DFT results

Q: What does r2SCAN+rVV10 give for Ba2Y3Te6 (C2/m, #12)?
A: The magnetic moment per atom is 0.0 μB/atom.

Q: What does HSE give for MgNiSc2Te4 (Fd-3m, #227)?
A: The theoretical band gap is 0.0 eV.

Q: What does r²SCAN give for Sn5O6 (P21/c)?
A: The compression modulus is 25 GPa.

Task: estimate the r²SCAN result for NaLi3GeO4 (I41/a, #88).
Answer: shear modulus 34 GPa and Young modulus 87 GPa

Task: estimate the r²SCAN result for CoRuAlSi (F-43m, #216).
Answer: magnetic moment per atom 0.0 μB/atom

Q: What does r²SCAN give for ordered RuSe0.25S1.75 (R3, #146)?
A: The formation energy is -0.7 eV/atom.

Q: What does r²SCAN give for tantalum dioxide fluoride (P4/mmm, #123)?
A: The degree of flatness of the equilibrium particle shape is 1 and the nanoparticle formation energy (size 5 nm) is -3.166 eV/atom.

Q: What does r²SCAN give for Gd4Hf3O12 (R3, #146)?
A: The shear modulus is 75 GPa and the Young modulus is 199 GPa.